Task: estimate the HSE06 on r2SCAN+rVV10 geometries result for a slab model of the monoclinic HfO$_2$ (001) surface (P21/c, free-standing, 3 cation layers) (pristine surface) (remark: this method missed its lab check; it may have no barrier to the lower form; only metastable; the k-mesh can miss a band edge).
Answer: ionization energy (IE) from the bulk VBM to the higher of the two faces' vacuum levels 8.58 eV and ionisation potential from the bulk valence band maximum at the lower-vacuum-level face 8.35 eV